## a parallel bilayer of HfSe2 in AbC AbC stacking, sites lettered from the bottom, anions in capitals
LDA results
remark: not checked against measurements
interlayer distance between facing atomic planes: 2.855 Å
interlayer shear mode of rigid layers: 17.2 cm-1
ω_LBM (rigid layers): 31.9 cm-1

## an antiparallel bilayer of PtSe2 in AbC AcB stacking, under a vertical pressure of 8 GPa, sites lettered from the bottom, anions in capitals
LDA results
remark: not checked against measurements
interlayer distance between facing atomic planes: 2.243 Å
ΔV (top vacuum − bottom vacuum): 152.4 mV
interlayer shear mode of rigid layers: 32.4 cm-1
ω_LBM (rigid layers): 60.3 cm-1
interlayer electrostatic potential difference (top minus bottom, averaged over each layer's atoms): 136.4 mV